Simulation summary

Ni5CuZn3 (P-62m)
functional: DFT (r2SCAN)
lightness in the CIE L*a*b* color space: 81
color coordinate a*: 0.00
yellowness (b*): 13
C* value in CIELAB color space: 13

TiTeS (P21/m)
functional: r2SCAN+rVV10
product of resistivity and electron mean free path along the least favourable axis: 221 ×10⁻¹⁶ Ω m²

Sc4CuGa (Cm)
functional: DFT (r2SCAN)
principal EFG component Vzz at the Cu site: 5.07 ×10²¹ V/m²
asymmetry parameter of the electric field gradient at Cu: 0.29
absolute value of the nuclear quadrupole coupling constant of copper: 26.9 MHz
highest NQR transition frequency for Cu: 13.7 MHz
principal EFG component Vzz at the Ga site: 7.63 ×10²¹ V/m²
asymmetry parameter of the electric field gradient at Ga: 0.62

Ca6Ag2Al (Fmmm)
functional: DFT (r2SCAN)
product of resistivity and electron mean free path along the least favourable axis: 42.5 ×10⁻¹⁶ Ω m²

MnPd9Sn2 (P4/mmm)
functional: DFT (r2SCAN)
formation energy: -0.44 eV atom⁻¹

Fe6ZnGe (P-6m2)
functional: DFT (r2SCAN)
avg. Bader charge (Fe): 0.09 e
avg. Bader charge (Zn): -0.08 e
avg. Bader charge (Ge): -0.47 e

InGeMoO6 (P42nm)
functional: hybrid DFT (HSE06)
highest Mo on-site moment magnitude within atom-centered spheres: 0.53 μB

Cs2KReO4 (I-4)
functional: DFT (r2SCAN)
conduction-band effective mass: 1.30 m_0

Sr3Pd2Ga4 (C2/m)
functional: DFT (r2SCAN)
lightness in the CIE L*a*b* color space: 83
color coordinate a*: -1
yellowness (b*): 9
C* value in CIELAB color space: 10

SnB4O7 (Pmn21)
functional: hybrid DFT (HSE06)
theoretical bandgap energy: 4.80 eV

HfTa2Sb (Cmcm)
functional: DFT (r2SCAN)
product of resistivity and electron mean free path along the least favourable axis: 75.5 ×10⁻¹⁶ Ω m²

Zr3Rh2Ag (P4/mmm)
functional: DFT (r2SCAN)
avg. Bader charge (Zr): 1.50 e
avg. Bader charge (Rh): -1.66 e
avg. Bader charge (Ag): -1.20 e

Mg4Ag3Zn (R-3m)
functional: DFT (r2SCAN)
ħω_p: 7.95 eV
RMS Fermi velocity: 12.8 ×10⁵ m/s
electrical resistivity times electron MFP: 10.2 ×10⁻¹⁶ Ω m²
lowest free-carrier plasma energy: 7.69 eV
ωp,max: 8.08 eV
ρ0λ along the best axis: 9.79 ×10⁻¹⁶ Ω m²

ScZrMn4 (F-43m)
functional: DFT (r2SCAN)
d ln M/d ln V: 1.30
bulk modulus: 72.8 GPa

YbPt4Hg (F-43m)
functional: DFT (r2SCAN)
average Bader volume of Yb: 14.3 Å³
average Bader volume of Pt: 18.5 Å³
average Bader volume of Hg: 20.1 Å³

La2Cu3AuGe4 (P-4m2)
functional: DFT (r2SCAN)
principal EFG component Vzz at the La site: 2.46 ×10²¹ V/m²
asymmetry parameter of the electric field gradient at La: 0.04
absolute value of the nuclear quadrupole coupling constant of lanthanum: 12.3 MHz
highest NQR transition frequency for La: 2.63 MHz